First-principles data

r²SCAN+rVV10 run on BiSn3Se6 (P21/m, no. 11) finished: (ρλ)_max (worst transport axis) = 581 ×10⁻¹⁶ Ω m²
r2SCAN meta-GGA run on TmIr3B2 (P6/mmm, no. 191) finished: (ρλ)_max (worst transport axis) = 25.7 ×10⁻¹⁶ Ω m²